Simulation summary

Formula & Case & Functional & Remark & Result \\
\hline
amorphous In-Ga-Zn oxide (In:Ga:Zn = 1:3:2) & O atom (bonded to 1 In and 3 Zn at 1.94 to 2.17 Å), defect-free, quenched sample 8 & r²SCAN with semicore states & such values missed their lab check; a learned potential made the glass & nuclear quadrupole coupling constant C_Q of ¹⁷O -2.65 MHz \\
amorphous Ga-Zn oxide (Ga:Zn = 1:5) & O atom (bonded to 1 Ga and 3 Zn; 3.88 Å from the defect) at interstitial H (charge -1; as a hydroxyl; nearest metals Zn at 2.3 Å, Zn at 2.4 Å, Zn at 2.5 Å, Ga at 2.5 Å and Zn at 2.7 Å) & HSE06 on r²SCAN geometries & such values missed their lab check; a learned potential made the glass; metals trap two of the electrons, and in HSE06 such forms are almost never as stable as charge +1; includes a lasting rearrangement of the glass & nuclear quadrupole coupling constant C_Q of ¹⁷O -1.58 MHz \\
amorphous Ga$_2$O$_3$ & O atom (bonded to 3 Ga at 1.86 to 1.93 Å) (the 3rd highest in coupling of 3 such), defect-free, quenched sample 5 & r²SCAN with semicore states & such values missed their lab check; a learned potential made the glass & nuclear quadrupole coupling constant C_Q of ¹⁷O 4.69 MHz \\
amorphous multicomponent oxide with In, Ga and Zn cations in a mole ratio of 2:1:3 & O atom (bonded to 1 In, 1 Ga and 2 Zn; 2.80 Å from the defect) at an O vacancy (charge +2; the missing O was bonded to 2 Ga and 1 Zn; nearest metals Ga at 1.4 Å, Zn at 2.2 Å, Ga at 2.5 Å, Zn at 2.7 Å and Zn at 2.8 Å) & LAK on r²SCAN geometries & such values missed their lab check; a learned potential made the glass; includes a lasting rearrangement of the glass & nuclear quadrupole coupling constant C_Q of ¹⁷O -3.15 MHz \\
amorphous Ga-Zn oxide (Ga:Zn = 2:1) & O atom (bonded to 3 Ga and 1 Zn at 1.90 to 2.24 Å), defect-free, quenched sample 3 & r²SCAN with semicore states & such values missed their lab check; a learned potential made the glass & nuclear quadrupole coupling constant C_Q of ¹⁷O 3.69 MHz \\
indium gallium oxide (amorphous, 1 In per 2 Ga) & O atom (bonded to 2 In and 1 Ga at 1.78 to 2.22 Å), defect-free, quenched sample 8 & r²SCAN with semicore states & such values missed their lab check; a learned potential made the glass & nuclear quadrupole coupling constant C_Q of ¹⁷O 5.70 MHz \\
amorphous InGaZnO4 of low density (5.24 g/cm³) & O atom (bonded to 1 In, 1 Ga and 1 Zn; 3.98 Å from the defect) at interstitial H (charge +1; as a hydroxyl; nearest metals Zn at 2.4 Å, Zn at 2.4 Å, Zn at 2.7 Å, In at 2.8 Å and Ga at 2.9 Å) & r2SCAN meta-GGA & such values missed their lab check; a learned potential made the glass; includes a lasting rearrangement of the glass & nuclear quadrupole coupling constant C_Q of ¹⁷O 5.41 MHz; asymmetry parameter η of the electric field gradient tensor 0.09 \\
indium zinc oxide (amorphous, 1 In per 2 Zn) & O atom (bonded to 2 In and 2 Zn; 3.15 Å from the defect) at interstitial H (charge -1; as a hydroxyl; nearest metals Zn at 2.3 Å, In at 2.4 Å, Zn at 2.5 Å, Zn at 2.6 Å and In at 3.1 Å) & HSE06 on r²SCAN geometries & such values missed their lab check; a learned potential made the glass; it may ionize in a larger cell; metals trap two of the electrons, and in HSE06 such forms are almost never as stable as charge +1; includes a lasting rearrangement of the glass; the sign means little, as η is near 1 & nuclear quadrupole coupling constant C_Q of ¹⁷O 2.45 MHz \\
amorphous multicomponent oxide with In, Ga and Zn cations in a mole ratio of 1:4:1 & O atom (bonded to 2 In, 1 Ga and 1 Zn at 1.88 to 2.27 Å), defect-free, quenched sample 7 & r²SCAN with semicore states & such values missed their lab check; a learned potential made the glass & nuclear quadrupole coupling constant C_Q of ¹⁷O 2.43 MHz \\
amorphous multicomponent oxide with In, Ga and Zn cations in a mole ratio of 2:1:1 & O atom (neighbours In at 2.05 Å (which has 5 O), In at 2.09 Å (6 O), In at 2.29 Å (4 O); 2.26 Å from the defect) at an O vacancy with one H 3.4 Å away (charge -1; as H on metal; the missing O was bonded to 3 In and 1 Zn; the metals nearest to the vacant site are Ga at 1.6 Å, In at 1.7 Å, In at 2.4 Å, Zn at 3.0 Å and In at 3.6 Å) & LAK on r²SCAN geometries & such values missed their lab check; a learned potential made the glass; metals trap two of the electrons, and in HSE06 such forms are almost never as stable as charge +1 & nuclear quadrupole coupling constant C_Q of ¹⁷O 5.12 MHz; asymmetry parameter η of the electric field gradient tensor 0.62 \\
gallium zinc oxide (amorphous, 5 Ga per 1 Zn) & O atom (neighbours Ga at 1.84 Å (which has 4 O), Ga at 1.92 Å (4 O), Ga at 1.93 Å (4 O); 2.0 Å from the defect) at an O vacancy holding one H (charge +1; as H on metal; the missing O was bonded to 3 Ga; nearest metals Ga at 1.9 Å, Ga at 2.0 Å, Ga at 2.3 Å, Ga at 3.4 Å and Ga at 3.4 Å) & r2SCAN meta-GGA & such values missed their lab check; a learned potential made the glass & nuclear quadrupole coupling constant C_Q of ¹⁷O 6.53 MHz; asymmetry parameter η of the electric field gradient tensor 0.41 \\
indium gallium oxide (amorphous, 2 In per 1 Ga) & O atom (bonded to 3 In and 1 Ga; 3.25 Å from the defect) at an O vacancy (charge +2; the missing O was bonded to 3 In; nearest metals In at 1.8 Å, In at 2.1 Å, In at 2.5 Å, In at 3.3 Å and Ga at 3.3 Å) & LAK on r²SCAN geometries & such values missed their lab check; a learned potential made the glass; includes a lasting rearrangement of the glass & nuclear quadrupole coupling constant C_Q of ¹⁷O -1.75 MHz \\
amorphous In-Zn oxide (In:Zn = 1:3) & O atom (bonded to 1 In and 3 Zn; 3.80 Å from the defect) at an O vacancy holding one H (charge +1; as H on metal; the missing O was bonded to 3 In and 1 Zn; nearest metals In at 2.0 Å, In at 2.3 Å, Zn at 2.6 Å, In at 2.7 Å and In at 3.6 Å) & r2SCAN meta-GGA & such values missed their lab check; a learned potential made the glass & nuclear quadrupole coupling constant C_Q of ¹⁷O 3.62 MHz; asymmetry parameter η of the electric field gradient tensor 0.88 \\
amorphous In-Ga-Zn oxide (In:Ga:Zn = 1:1:2) & O atom (bonded to 2 Ga and 1 Zn; 3.39 Å from the defect) at an O vacancy holding one H (charge +1; as H on metal; the missing O was bonded to 2 Ga and 1 Zn; nearest metals Ga at 1.8 Å, Zn at 2.2 Å, Ga at 2.9 Å, Zn at 3.1 Å and Zn at 3.2 Å) & HSE06 on r²SCAN geometries & such values missed their lab check; a learned potential made the glass; includes a lasting rearrangement of the glass & nuclear quadrupole coupling constant C_Q of ¹⁷O 4.99 MHz \\
amorphous multicomponent oxide with In, Ga and Zn cations in a mole ratio of 2:3:1 & O atom (bonded to 1 In and 2 Ga; 3.24 Å from the defect) at an O vacancy (charge 0; the missing O was bonded to 2 Ga and 1 Zn; nearest metals Ga at 1.6 Å, Ga at 1.7 Å, Zn at 2.7 Å, Ga at 3.4 Å and Zn at 3.5 Å) & LAK on r²SCAN geometries & such values missed their lab check; a learned potential made the glass & nuclear quadrupole coupling constant C_Q of ¹⁷O 3.79 MHz \\
amorphous multicomponent oxide with In, Ga and Zn cations in a mole ratio of 10:1:1 & O atom (bonded to 3 In and 1 Ga; 3.50 Å from the defect) at an O vacancy holding two H (charge 0; as two H on metals; the missing O was bonded to 2 Ga and 1 Zn; nearest metals Ga at 1.6 Å, Ga at 2.1 Å, Zn at 2.1 Å, Ga at 3.2 Å and In at 3.5 Å) & r2SCAN meta-GGA & such values missed their lab check; a learned potential made the glass; includes a lasting rearrangement of the glass & nuclear quadrupole coupling constant C_Q of ¹⁷O -2.70 MHz; asymmetry parameter η of the electric field gradient tensor 0.14 \\